Relaxed structures from a DFT study of a free-standing (010) film of 6 cation layers cut from polar orthorhombic (Pca21) HfO2; polar axis c, 2×1 cell, bare, doped with 1 Al for Hf and 1 interstitial H per 53 Å² cell

They can include metastable forms, forms that only their symmetry keeps from distorting, and reference structures, such as a clean host or a free molecule. Many lattices were held, and may come from another functional. Learned potentials proposed many of the starting structures, and made any amorphous part.

A film (1 Al, 1 H, 23 Hf and 48 O atoms), relaxed in r2SCAN+rVV10:
73
Lattice="10.0762 0 0 0 5.2247 0 0 0 29.7" pbc="T T F"
O 9.644 3.343 7.015
O 2.422 3.348 7.082
O 7.416 1.14 7.232
O 4.609 1.023 7.423
Hf 0.923 4.288 8.017
Hf 8.672 2.204 8.279
Hf 3.658 2.483 8.312
Hf 6.164 0.296 8.466
O 9.864 0.594 8.864
O 4.963 3.874 9.182
O 7.531 3.886 9.173
O 2.396 4.072 9.518
O 2.474 1.423 9.601
O 0.004 3.234 9.583
O 7.514 1.249 9.877
O 5.023 1.378 9.883
Hf 8.871 4.914 10.59
Hf 3.7 5.164 10.632
Hf 6.264 2.835 10.684
Hf 1.54 2.714 10.893
O 0.586 4.571 11.642
O 5.578 4.59 11.606
O 8.058 3.323 11.658
O 3.212 3.467 11.794
O 2.922 0.916 12.253
O 8.172 0.639 12.362
O 0.453 1.913 12.365
O 5.66 1.973 12.462
Hf 6.346 0.154 13.305
Hf 8.772 2.412 13.338
Hf 1.206 0.188 13.376
Hf 3.832 2.46 13.449
O 10.06 3.844 14.317
O 2.517 4.042 14.32
O 7.553 3.986 14.34
O 5.055 3.853 14.401
O 5.041 1.178 14.735
O 10.055 1.228 14.726
O 7.558 1.336 14.721
O 2.509 1.412 14.739
Hf 6.368 2.745 15.661
Hf 1.199 2.814 15.703
Hf 3.734 5.067 15.718
Hf 8.833 5.038 15.755
O 8.168 3.228 16.623
O 2.933 3.366 16.705
O 0.557 4.556 16.732
O 5.374 4.24 16.915
O 5.698 1.706 17.278
O 0.486 1.88 17.336
O 3.109 0.735 17.421
O 8.045 0.601 17.458
Hf 4.077 2.593 18.172
Hf 1.322 0.307 18.43
Hf 8.832 2.306 18.391
Hf 6.191 0.063 18.492
O 7.583 3.782 19.175
O 2.444 2.209 19.437
O 0.09 3.749 19.354
O 5.059 3.809 19.548
O 4.852 1.206 19.566
O 9.962 1.088 19.685
O 7.443 1.202 19.964
O 2.354 4.797 20.165
Hf 8.745 4.816 20.529
Al 1.398 3.323 20.611
Hf 6.208 2.666 20.801
Hf 3.311 1.163 21.047
O 7.414 3.922 21.738
O 0.205 4.22 21.798
O 1.979 2.258 21.885
O 4.918 1.884 22.028
H 0.136 3.86 22.685

A film (1 Al, 1 H, 23 Hf and 48 O atoms), relaxed in r2SCAN+rVV10:
73
Lattice="10.0762 0 0 0 5.2247 0 0 0 29.7" pbc="T T F"
O 2.397 3.333 7.045
O 9.619 3.331 6.98
O 7.39 1.131 7.201
O 4.585 1.008 7.392
Hf 0.9 4.276 7.979
Hf 8.649 2.193 8.247
Hf 3.634 2.471 8.277
Hf 6.142 0.285 8.436
O 9.841 0.583 8.829
O 4.94 3.862 9.146
O 7.508 3.875 9.142
O 10.057 3.223 9.547
O 2.372 4.06 9.478
O 2.45 1.409 9.564
O 7.493 1.238 9.848
O 5.001 1.369 9.85
Hf 8.85 4.903 10.556
Hf 3.68 5.148 10.592
Hf 6.241 2.826 10.652
Hf 1.518 2.702 10.854
O 8.036 3.314 11.628
O 0.57 4.562 11.601
O 5.566 4.584 11.569
O 3.207 3.438 11.737
O 2.903 0.891 12.216
O 8.16 0.628 12.337
O 0.435 1.908 12.333
O 5.646 1.958 12.432
Hf 6.331 0.146 13.272
Hf 1.175 0.177 13.341
Hf 8.75 2.408 13.308
Hf 3.803 2.436 13.406
O 5.032 3.846 14.332
O 10.031 3.842 14.28
O 2.485 4.005 14.25
O 7.535 3.982 14.32
O 5.019 1.179 14.712
O 10.032 1.237 14.697
O 7.543 1.331 14.703
O 2.48 1.377 14.689
Hf 6.342 2.754 15.615
Hf 3.707 5.035 15.642
Hf 1.174 2.804 15.667
Hf 8.834 5.044 15.74
O 8.147 3.246 16.609
O 2.968 3.284 16.592
O 0.607 4.579 16.645
O 5.398 4.27 16.823
O 5.72 1.715 17.273
O 0.455 1.899 17.342
O 3.091 0.642 17.367
O 8.081 0.603 17.467
Hf 4.027 2.51 18.094
Hf 6.164 0.045 18.445
Hf 1.3 0.348 18.438
Hf 8.779 2.357 18.368
O 7.518 3.8 19.193
O 10.05 3.982 19.167
O 2.443 2.078 19.315
O 4.989 3.756 19.42
O 4.791 1.113 19.564
O 7.417 1.296 19.88
O 10.01 1.334 19.858
O 2.371 4.807 20.173
Hf 8.717 4.902 20.567
Al 3.321 1.065 20.717
Hf 6.174 2.732 20.669
Hf 1.247 3.125 20.766
O 7.133 4.094 21.64
O 9.958 4.088 21.811
O 4.787 1.732 21.881
O 2.249 1.898 21.863
H 4.408 2.02 22.72

A film (1 Al, 1 H, 23 Hf and 48 O atoms), relaxed in r2SCAN+rVV10:
73
Lattice="10.0762 0 0 0 5.2247 0 0 0 29.8" pbc="T T F"
O 9.65 3.322 6.992
O 2.428 3.327 7.058
O 7.422 1.121 7.212
O 4.615 1 7.402
Hf 0.93 4.267 7.992
Hf 8.679 2.184 8.257
Hf 3.665 2.463 8.288
Hf 6.172 0.276 8.446
O 9.871 0.574 8.84
O 4.97 3.854 9.156
O 7.539 3.866 9.152
O 2.401 4.052 9.492
O 2.48 1.403 9.577
O 0.011 3.215 9.56
O 7.523 1.229 9.858
O 5.031 1.36 9.86
Hf 8.88 4.894 10.568
Hf 3.709 5.142 10.605
Hf 6.271 2.817 10.662
Hf 1.548 2.695 10.868
O 8.066 3.306 11.639
O 0.597 4.554 11.618
O 5.594 4.575 11.578
O 3.232 3.436 11.755
O 2.928 0.886 12.227
O 8.19 0.621 12.348
O 0.465 1.901 12.35
O 5.674 1.949 12.44
Hf 6.358 0.136 13.281
Hf 8.781 2.399 13.321
Hf 1.204 0.174 13.359
Hf 3.832 2.428 13.418
O 5.059 3.836 14.342
O 10.062 3.837 14.3
O 2.513 4.004 14.277
O 7.565 3.97 14.326
O 5.044 1.163 14.714
O 10.062 1.233 14.719
O 7.573 1.319 14.712
O 2.507 1.379 14.703
Hf 6.37 2.739 15.618
Hf 1.204 2.803 15.693
Hf 3.732 5.027 15.664
Hf 8.86 5.033 15.749
O 8.162 3.244 16.629
O 2.98 3.291 16.636
O 0.622 4.584 16.672
O 5.404 4.237 16.836
O 5.757 1.679 17.254
O 3.079 0.663 17.366
O 0.485 1.92 17.38
O 8.12 0.601 17.48
Hf 4.087 2.482 18.102
Hf 8.779 2.338 18.397
Hf 6.214 5.22 18.448
Hf 1.32 0.369 18.451
O 7.581 3.798 19.214
O 0.017 3.99 19.198
O 2.524 2.061 19.422
O 5.044 3.698 19.425
O 4.818 1.027 19.486
O 7.427 1.259 19.927
O 10.042 1.363 19.875
O 2.399 4.795 20.202
Hf 8.663 4.875 20.634
Al 3.432 1.04 20.738
Hf 1.217 3.17 20.688
Hf 6.095 2.641 20.781
O 7.17 4.036 21.686
O 4.676 1.806 21.811
O 10.021 4.09 21.834
O 2.102 1.726 21.922
H 2.444 1.876 22.808

A film (1 Al, 1 H, 23 Hf and 48 O atoms), relaxed in r2SCAN+rVV10:
73
Lattice="10.0762 0 0 0 5.2247 0 0 0 29.1" pbc="T T F"
O 9.32 3.288 7.014
O 2.093 3.241 7.099
O 7.079 1.093 7.244
O 4.27 0.936 7.458
Hf 0.609 4.227 8.007
Hf 8.352 2.146 8.279
Hf 3.339 2.411 8.347
Hf 5.848 0.229 8.487
O 9.554 0.542 8.853
O 4.65 3.804 9.2
O 7.217 3.826 9.174
O 2.087 4.033 9.514
O 9.765 3.189 9.579
O 2.167 1.376 9.67
O 7.212 1.185 9.89
O 4.72 1.316 9.903
Hf 8.565 4.861 10.593
Hf 5.962 2.776 10.7
Hf 3.402 5.095 10.654
Hf 1.21 2.702 10.898
O 7.79 3.246 11.636
O 5.313 4.545 11.593
O 0.303 4.565 11.63
O 2.929 3.365 11.775
O 2.683 0.783 12.337
O 7.891 0.578 12.393
O 0.212 1.895 12.439
O 5.361 1.921 12.487
Hf 6.008 0.119 13.321
Hf 8.462 2.354 13.34
Hf 0.912 0.149 13.409
Hf 3.492 2.368 13.472
O 7.234 3.832 14.275
O 2.189 3.859 14.322
O 4.709 3.9 14.3
O 9.748 3.905 14.276
O 7.21 1.323 14.736
O 4.694 1.139 14.778
O 9.725 1.19 14.793
O 2.171 1.327 14.803
Hf 5.918 2.745 15.62
Hf 8.419 4.989 15.643
Hf 0.882 2.801 15.678
Hf 3.428 4.915 15.749
O 9.094 3.297 16.597
O 6.513 4.493 16.565
O 4.06 3.177 16.682
O 1.61 4.457 16.746
O 6.101 1.872 17.417
O 3.623 0.611 17.542
O 8.5 0.687 17.481
O 0.941 1.819 17.455
Al 4.407 2.155 18.184
Hf 6.633 0.135 18.357
Hf 9.216 2.374 18.394
Hf 1.787 0.331 18.504
O 7.895 3.836 19.116
O 5.213 3.716 19.212
O 0.376 4.036 19.166
O 2.971 2.078 19.466
O 5.274 1.115 19.583
H 4.388 4.137 19.561
O 0.367 1.388 19.94
O 7.86 1.356 19.897
O 2.824 4.665 20.278
Hf 9.056 4.946 20.548
Hf 6.544 2.752 20.635
Hf 1.502 3.074 20.77
Hf 3.819 1.083 21.105
O 7.454 4.223 21.544
O 0.221 4.129 21.803
O 5.298 2.095 21.966
O 2.416 1.967 22.086

A film (1 Al, 1 H, 23 Hf and 48 O atoms), relaxed in r2SCAN+rVV10:
73
Lattice="10.0762 0 0 0 5.2247 0 0 0 28.9" pbc="T T F"
O 9.713 3.29 7.005
O 2.484 3.307 7.065
O 7.478 1.095 7.213
O 4.669 0.97 7.388
Hf 0.987 4.236 8.009
Hf 8.733 2.155 8.264
Hf 3.716 2.422 8.288
Hf 6.222 0.243 8.437
O 9.927 0.546 8.85
O 5.019 3.818 9.147
O 7.595 3.838 9.148
O 2.453 4.01 9.509
O 2.527 1.368 9.581
O 0.062 3.185 9.58
O 5.076 1.321 9.847
O 7.572 1.198 9.858
Hf 6.319 2.782 10.644
Hf 8.942 4.868 10.572
Hf 3.752 5.107 10.611
Hf 1.604 2.656 10.892
O 8.1 3.301 11.649
O 0.642 4.524 11.647
O 5.621 4.537 11.567
O 3.266 3.415 11.793
O 2.953 0.859 12.221
O 8.256 0.621 12.341
O 0.524 1.879 12.383
O 5.727 1.925 12.401
Hf 6.43 0.096 13.232
Hf 8.832 2.396 13.324
Hf 1.272 0.142 13.392
Hf 3.887 2.356 13.429
O 0.036 3.82 14.327
O 7.616 3.971 14.326
O 5.116 3.697 14.411
O 2.583 3.973 14.351
O 5.077 0.993 14.56
O 0.036 1.214 14.734
O 7.609 1.33 14.704
O 2.572 1.338 14.752
Hf 6.39 2.702 15.678
Hf 1.274 2.776 15.721
Hf 3.871 4.949 15.722
Hf 8.864 5.039 15.709
O 3.062 3.189 16.733
O 8.154 3.293 16.651
O 0.596 4.54 16.69
O 5.561 4.279 16.884
O 5.342 1.615 17.004
O 3.037 0.477 17.424
O 7.969 0.733 17.402
O 0.427 1.88 17.369
Al 3.752 2.057 17.897
Hf 1.237 0.293 18.435
Hf 6.19 0.258 18.368
Hf 8.754 2.436 18.395
O 7.409 3.898 19.179
O 9.954 4 19.168
O 4.888 1.761 19.309
O 2.465 2.01 19.272
H 4.051 4.086 19.703
O 7.436 1.379 19.881
O 10.013 1.364 19.889
O 4.919 4.433 20.002
O 2.319 4.65 20.1
Hf 8.685 4.949 20.613
Hf 1.157 3.018 20.71
Hf 3.565 1.001 20.811
Hf 6.2 2.844 20.761
O 7.265 4.141 21.738
O 10.028 4.135 21.77
O 5.082 1.719 21.876
O 2.249 1.929 21.895

A film (1 Al, 1 H, 23 Hf and 48 O atoms), relaxed in r2SCAN+rVV10:
73
Lattice="10.0762 0 0 0 5.2247 0 0 0 29" pbc="T T F"
O 9.706 3.297 6.994
O 2.48 3.29 7.064
O 7.475 1.096 7.211
O 4.666 0.966 7.4
Hf 0.986 4.242 7.993
Hf 8.734 2.156 8.257
Hf 3.719 2.426 8.294
Hf 6.226 0.244 8.442
O 9.931 0.552 8.844
O 7.595 3.838 9.148
O 5.024 3.82 9.155
O 2.457 4.028 9.497
O 2.539 1.377 9.598
O 0.064 3.194 9.562
O 7.579 1.198 9.855
O 5.087 1.327 9.854
Hf 8.934 4.869 10.573
Hf 3.77 5.107 10.611
Hf 6.33 2.785 10.657
Hf 1.593 2.675 10.871
O 8.13 3.274 11.633
O 0.647 4.524 11.637
O 5.656 4.544 11.567
O 3.274 3.402 11.769
O 8.253 0.604 12.347
O 2.999 0.826 12.252
O 0.545 1.867 12.37
O 5.719 1.914 12.422
Hf 6.407 0.116 13.274
Hf 8.852 2.382 13.323
Hf 1.277 0.136 13.38
Hf 3.882 2.377 13.421
O 0.066 3.806 14.325
O 5.108 3.799 14.296
O 2.584 3.95 14.338
O 7.63 3.956 14.291
O 5.097 1.141 14.701
O 0.058 1.212 14.734
O 2.577 1.325 14.736
O 7.624 1.317 14.7
Hf 6.378 2.73 15.61
Hf 1.337 2.773 15.731
Hf 3.822 4.966 15.704
Hf 8.896 5.018 15.684
O 8.229 3.244 16.577
O 5.67 4.476 16.604
O 0.703 4.564 16.668
O 3.167 3.202 16.753
O 5.631 1.893 17.294
O 3.15 0.604 17.425
O 8.118 0.656 17.406
O 0.535 1.901 17.391
Al 3.945 2.174 18.085
Hf 6.221 0.14 18.274
Hf 8.787 2.4 18.321
Hf 1.327 0.313 18.407
O 7.452 3.859 19.079
O 9.998 4.006 19.126
O 4.768 3.695 19.155
O 2.545 2.043 19.399
O 4.865 1.102 19.474
H 3.937 4.11 19.497
O 7.467 1.387 19.825
O 10.043 1.346 19.851
O 2.381 4.637 20.172
Hf 8.627 4.943 20.508
Hf 6.116 2.757 20.567
Hf 1.077 3.044 20.701
Hf 3.395 1.049 21.006
O 7.018 4.225 21.499
O 9.872 4.097 21.743
O 4.873 2.055 21.877
O 2.001 1.928 22.006

A film (1 Al, 1 H, 23 Hf and 48 O atoms), relaxed in r2SCAN+rVV10:
73
Lattice="10.0762 0 0 0 5.2247 0 0 0 28.8" pbc="T T F"
O 2.55 3.35 7.038
O 9.787 3.286 6.989
O 7.529 1.1 7.185
O 4.724 0.984 7.344
Hf 1.052 4.228 8.01
Hf 8.786 2.161 8.232
Hf 3.758 2.421 8.251
Hf 6.258 0.255 8.402
O 9.976 0.542 8.804
O 5.068 3.822 9.063
O 7.652 3.844 9.102
O 2.548 1.363 9.531
O 2.509 3.978 9.516
O 0.113 3.174 9.589
O 7.614 1.211 9.826
O 5.098 1.342 9.815
Hf 9.031 4.876 10.511
Hf 6.358 2.806 10.562
Hf 3.762 5.125 10.594
Hf 1.69 2.639 10.934
O 5.652 4.574 11.431
O 8.094 3.403 11.635
O 0.7 4.567 11.625
O 3.328 3.462 11.843
O 2.895 0.95 12.126
O 8.377 0.71 12.261
O 0.555 1.967 12.442
O 5.818 2.015 12.385
Hf 6.575 0.103 13.023
Hf 8.795 2.455 13.306
Hf 1.281 0.189 13.396
Hf 3.969 2.298 13.436
O 4.875 0.484 14.075
O 10.062 3.874 14.295
O 7.545 3.983 14.253
O 2.592 3.999 14.386
O 7.496 1.359 14.649
O 10.032 1.23 14.742
O 2.55 1.383 14.72
O 5.101 3.21 14.883
Hf 1.23 2.781 15.625
Hf 8.725 5.025 15.634
Al 6.493 2.447 15.696
Hf 4.082 4.822 15.682
O 5.56 1.18 16.594
O 7.838 3.265 16.627
O 0.397 4.499 16.686
O 2.874 3.09 16.817
O 2.908 0.319 17.332
H 3.102 1.28 17.284
O 0.37 1.918 17.343
O 8.051 0.688 17.437
O 5.207 4.051 17.374
Hf 6.188 0.326 18.325
Hf 8.67 2.495 18.311
Hf 1.023 0.282 18.355
Hf 3.689 3.384 18.58
O 4.905 1.839 19.179
O 7.4 3.955 19.21
O 9.901 3.964 19.19
O 2.402 1.881 19.278
O 2.318 4.445 19.837
O 9.953 1.331 19.876
O 7.407 1.437 19.87
O 4.916 4.499 19.991
Hf 8.658 4.955 20.624
Hf 3.616 0.89 20.696
Hf 1.083 2.867 20.719
Hf 6.181 2.948 20.741
O 10.047 4.101 21.744
O 2.179 1.675 21.811
O 4.982 1.796 21.774
O 7.273 4.156 21.793

A film (1 Al, 1 H, 23 Hf and 48 O atoms), relaxed in r2SCAN+rVV10:
73
Lattice="10.0762 0 0 0 5.2247 0 0 0 29" pbc="T T F"
O 2.427 3.337 7.043
O 9.661 3.273 7.007
O 7.416 1.091 7.213
O 4.614 0.973 7.351
Hf 0.93 4.219 8.021
Hf 8.674 2.149 8.262
Hf 3.642 2.412 8.252
Hf 6.141 0.248 8.422
O 9.853 0.526 8.831
O 4.95 3.817 9.081
O 7.537 3.834 9.139
O 2.435 1.336 9.516
O 2.388 3.956 9.511
O 10.07 3.16 9.6
O 4.988 1.336 9.821
O 7.505 1.201 9.869
Hf 8.898 4.862 10.541
Hf 6.24 2.801 10.589
Hf 3.657 5.098 10.588
Hf 1.583 2.607 10.92
O 5.544 4.566 11.47
O 0.584 4.55 11.604
O 7.974 3.394 11.696
O 3.239 3.416 11.793
O 2.774 0.906 12.115
O 8.287 0.685 12.345
O 0.44 1.975 12.445
O 5.706 1.976 12.373
Hf 6.442 0.12 13.076
Hf 1.151 0.179 13.336
Hf 3.879 2.286 13.43
Hf 8.688 2.46 13.37
O 4.803 0.524 14.166
O 9.959 3.893 14.329
O 2.47 3.983 14.292
O 7.362 3.99 14.369
O 2.445 1.339 14.734
O 7.382 1.415 14.713
O 9.971 1.242 14.759
O 4.958 3.174 14.796
Hf 1.223 2.786 15.609
Hf 8.629 5.104 15.646
Al 6.504 2.798 15.734
Hf 3.847 4.861 15.685
H 1.015 0.164 16.068
O 8.151 3.288 16.59
O 0.627 4.704 16.632
O 2.875 3.319 16.738
O 5.491 4.189 16.882
O 5.758 1.654 16.989
O 3.176 0.656 17.36
O 8.172 0.687 17.426
O 0.582 1.966 17.358
Hf 4.224 2.55 18.006
Hf 8.878 2.452 18.33
Hf 6.304 0.106 18.353
Hf 1.468 0.427 18.529
O 7.658 3.919 19.147
O 0.089 4.073 19.111
O 5.042 1.241 19.436
O 2.649 2.07 19.41
O 5.082 3.847 19.419
O 7.602 1.433 19.825
O 0.094 1.435 19.875
O 2.422 4.733 20.201
Hf 8.784 5.009 20.548
Hf 6.303 2.833 20.688
Hf 1.239 3.104 20.738
Hf 3.593 1.042 20.981
O 7.235 4.298 21.596
O 10.037 4.148 21.771
O 5.11 1.91 21.92
O 2.251 1.997 21.993

A film (1 Al, 1 H, 23 Hf and 48 O atoms), relaxed in r2SCAN+rVV10:
73
Lattice="10.0762 0 0 0 5.2247 0 0 0 28.9" pbc="T T F"
O 2.509 3.342 7.033
O 9.742 3.291 6.989
O 7.49 1.111 7.2
O 4.69 0.986 7.353
Hf 1.012 4.237 7.999
Hf 8.751 2.169 8.245
Hf 3.723 2.429 8.252
Hf 6.225 0.264 8.417
O 9.937 0.547 8.809
O 5.032 3.833 9.082
O 7.616 3.851 9.123
O 2.519 1.362 9.524
O 2.468 3.987 9.496
O 0.076 3.184 9.581
O 5.071 1.347 9.821
O 7.589 1.22 9.853
Hf 8.991 4.88 10.521
Hf 6.319 2.816 10.586
Hf 3.74 5.114 10.586
Hf 1.659 2.64 10.909
O 5.627 4.583 11.473
O 0.672 4.565 11.601
O 8.056 3.414 11.67
O 3.349 3.403 11.762
O 2.867 0.901 12.137
O 8.364 0.695 12.318
O 0.512 1.974 12.408
O 5.799 1.992 12.383
Hf 6.551 0.115 13.072
Hf 8.764 2.466 13.339
Hf 1.211 0.21 13.355
Hf 3.952 2.28 13.416
O 4.914 0.548 14.181
O 2.525 3.919 14.218
O 10.022 3.91 14.279
O 7.465 3.982 14.355
O 10.029 1.294 14.721
O 7.47 1.402 14.701
O 2.537 1.309 14.757
O 5.028 3.214 14.811
Hf 3.821 4.843 15.55
Hf 1.212 2.829 15.642
Al 6.597 2.742 15.65
Hf 8.795 5.09 15.675
O 8.084 3.323 16.617
O 0.576 4.621 16.622
O 2.884 3.32 16.728
O 5.81 1.784 17.022
O 5.301 4.336 16.996
O 0.51 1.963 17.349
O 3.168 0.652 17.354
O 8.185 0.686 17.439
H 3.702 0.195 18.025
Hf 4.264 2.694 18.03
Hf 6.347 0.159 18.339
Hf 8.803 2.472 18.335
Hf 1.224 0.348 18.394
O 10.041 4.034 19.134
O 7.577 3.916 19.197
O 4.989 1.258 19.345
O 2.617 2.063 19.337
O 5.028 3.912 19.528
O 0.027 1.391 19.835
O 7.548 1.419 19.864
O 2.35 4.695 20.007
Hf 8.744 4.979 20.61
Hf 6.256 2.823 20.735
Hf 1.218 3.056 20.66
Hf 3.52 0.976 20.861
O 7.252 4.207 21.689
O 0.006 4.146 21.753
O 5.043 1.797 21.857
O 2.195 1.915 21.911
